Computed values

Task: estimate the GFN1-xTB (tight binding) result for ordered Sn0.125Si0.875C [F-43m].
Answer: polycrystalline Poisson's ratio ν (Hill average) 0.236, Vickers hardness predicted by an empirical model 19.14 GPa, speed of sound (longitudinal, polycrystalline) 9.924 km/s, polycrystalline transverse sound velocity 5.835 km/s and Debye temperature from elastic wave velocities 853.8 K

Task: estimate the hybrid DFT (HSE06) result for Sc2AlN3 [C2/m].
Answer: ΔEf -1.75 eV per atom